When gaseous Mn2(CO)10 in the saturated vapor over solid Mn2(CO)10 (C2/c phase, molecular solid, 2 formula units in each primitive cell) is calculated with PBE0-D4//rev-vdW-DF2 (remark: the same calculation in rev-vdW-DF2 missed its lab check on differences between like compounds; melting and decomposition are ignored; this method overstates metal-organics' vapor pressures, on average over tenfold), the mole fraction in the saturated vapor at a total pressure of 1 Torr is 1. When a Te atom (bonded to 2 Si) of gaseous bis(trimethylsilyl)tellurium (Te(SiMe3)2) (isolated molecule) is calculated with r²SCAN+rVV10, the Te–Si bond length is 2.52 Å. When an isolated pair of neutral Ru and W atoms (lowest electronic state found, head-on collision, by centre-of-mass energy) is calculated with scalar-relativistic PBE0 (remark: not checked against measurements; lacks spin-orbit coupling, which matters here), the minimum interatomic separation R_min in a collision at 1 eV is 1.675 Å, the minimum interatomic separation R_min in a collision at 3 eV is 1.629 Å, the minimum interatomic separation R_min in a collision at 10 eV is 1.518 Å, the minimum interatomic separation R_min in a collision at 30 eV is 1.363 Å and the minimum interatomic separation R_min in a collision at 100 eV is 1.151 Å. We ran r²SCAN ΔSCF on r²SCAN+rVV10 geometries on a surface O atom (bonded to H and Si, and to Hf of the adsorbate; level with the adsorbate-free surface's top heavy atom) beside the adsorbed product of the step O-HfCl3* + O → O-HfOCl2* + Cl (earlier: HfCl4 binds at O-H and loses Cl as HCl) on (101) surface of α-cristobalite SiO₂ with a single-silanol density of 4.9 nm⁻² (adsorbed at a surface density of 0.61 × 10¹⁴ per cm²) (remark: its lab check passed, but had no case like this; the product may have lower forms) and found that its EB(O 1s) (adsorbate-free surface E_vac = 0, calibrated to one experimental line) is 539.93 eV, its O 1s chemical shift referenced to the substrate's own O 1s line is 1.96 eV, its O 1s core-level shift excluding final-state screening, relative to the same line of the substrate is 1.87 eV and its O 1s final-state shift vs. the substrate line is 0.09 eV. When monoclinic (P21/c) ZrO2 with Si on 12.5% of the cation sites (stress-free, one quasi-random Zr28Si4O64 cell) is calculated with r²SCAN+rVV10 (remark: the monoclinic phase is strongly distorted; a more distorted form of the stress-free monoclinic phase is lower), the effective coordination number of silicon is 4.4, the average bond length of Si is 1.705 Å, the effective coordination number of zirconium is 6.3, the average bond length of Zr is 2.122 Å, the effective coordination number of oxygen is 2.7 and the average bond length of O is 2.017 Å. We ran TASK on oxygen vacancy near the a-SiO₂/a-InGaZnO₄ interface (model 2) (site with 1 Ga, 1 In and 2 Zn neighbors in amorphous InGaZnO₄, 5.2 Å away from interface 1) (remark: one site in one model; the glass itself may hold the carrier; a nearby site is lower; a lower state of another sort isn't counted; not converged with the cell's size; a lower structure may be missing; the same calculation in HSE06 missed its lab check) and found that its (+2/0) charge transition level above the VBM of amorphous InGaZnO₄ is 1.75 eV. When the surface reaction CHCCHCHCCH_ads → CHCCHCHCC_ads + H_ads on single-crystal Mo(111) is calculated with rev-vdW-DF2 (remark: this method missed its lab check), the activation energy from the adsorbed reactant is 0.56 eV and the ETS relative to the gas-phase reactant is -6.76 eV. When a single gas-phase pair of neutral Rh and Cd atoms (energies in the center-of-mass system, collision at zero impact parameter, lowest state found) is calculated with scalar-relativistic Hartree-Fock (remark: not checked against measurements), the minimum interatomic separation R_min in a collision at 1000 eV is 0.703 Å and the minimum interatomic separation R_min in a collision at 3000 eV is 0.506 Å. When the reaction CH2CH* → C2H2* + H* on Si-terminated IrSi(011) (axes b < a < c) is calculated with r²SCAN+rVV10//rev-vdW-DF2 (remark: not checked against measurements), the reaction energy with each species adsorbed separately is 0.09 eV. When the (C_Al–Oᵢ) defect complex in sapphire (Al₂O₃) (charge +2, spin 1/2, about C1 symmetry, nucleus: O with 1 O at 1.40 Å and 1 C at 1.41 Å, part of the defect, 2.08 Å from the atom with the most spin) is calculated with hybrid DFT (HSE06), the ¹⁷O hyperfine coupling (Axx + Ayy + Azz)/3 is -155 MHz, the electron–nuclear dipolar coupling constant T for ¹⁷O (A∥ = A_iso + 2T) is -14.6 MHz, the net spin within the atom's Voronoi cell is 0.085 electrons, the spin-up minus spin-down s occupation in the atom's PAW sphere is 0.017 electrons and the p-projected spin magnetization within the atom's PAW sphere is 0.066 electrons. When (211) cleavage of CaF₂ (Fm-3m, #225) (CaF2-type, interlayer spacing of 1.11 Å at the cleavage plane, mixed Ca–F termination on both faces) is calculated with HSE06 on r²SCAN geometries (remark: not checked against measurements; may depend on the slab's thickness), the work of cleavage into two relaxed (1×1) surfaces is 1.175 J m⁻². We ran DFT (PBEsol) on the vacancy V_Al on La-terminated Al₂La(331) (Strukturbericht C15) (non-reconstructed surface, lowest-γ termination) (remark: the same calculation in r2SCAN missed its lab check on pure metals' adatoms; this ideal face wouldn't be stable in equilibrium) and found that its energy barrier to migration parallel to [-110] is 1.26 eV, its effective diffusion barrier along [-110], formation energy plus migration barrier, stoichiometric crystal at 300 °C is 1.72 eV and its transition-state energy above the lowest-lying metastable state on the migration path along [-110] is 0.80 eV. We ran DFT (r2SCAN) on a Ga atom (bonded to 4 O at 1.83 to 1.86 Å) in amorphous InGaZnO4 (cooled at 270 K/ps) (defect-free, quenched sample 8) (remark: such values missed their lab check; a learned potential made the glass) and found that its gallium-71 quadrupolar coupling C_Q is -19.2 MHz and its asymmetry parameter η of the electric field gradient tensor is 0.05. We ran HSE06 on r²SCAN geometries on an O atom (bonded to 2 Ga and 2 Zn at 1.89 to 2.20 Å) in amorphous Ga-Zn-O with Ga:Zn = 2:1 (melt-quench model no. 2, without defects) (remark: such values missed their lab check; a learned potential made the glass) and found that its ¹⁷O C_Q is 2.95 MHz. When AlN (P6₃mc, #186) (wurtzite phase, under uniaxial tensile stress in the [10-11] direction) is calculated with DFT (r2SCAN), the bond distance r_Al–N (bond with the largest elongation, ε_tensile = 0%) is 1.887 Å, the bond distance r_Al–N (bond with the largest elongation, ε_tensile = 1%) is 1.895 Å, the bond distance r_Al–N (bond with the largest elongation, ε_tensile = 2.5%) is 1.907 Å, the bond distance r_Al–N (bond with the largest elongation, ε_tensile = 5%) is 1.931 Å, the bond distance r_Al–N (bond with the largest elongation, ε_tensile = 7.5%) is 1.959 Å and the bond distance r_Al–N (bond with the largest elongation, ε_tensile = 10%) is 1.992 Å. We ran PBEsol on rescaled r²SCAN geometries on (111) cleavage through a layer of interstitial H in Al (Fm-3m, #225) (Γ_H = 1.61 nm⁻² (1 per 9 primitive 2D cells), cell charge q = 0, cleaved between atomic planes spaced by 2.30 Å) (remark: not checked against measurements) and found that its relaxed work of separation W_sep (both surfaces combined) is 1.814 J m⁻².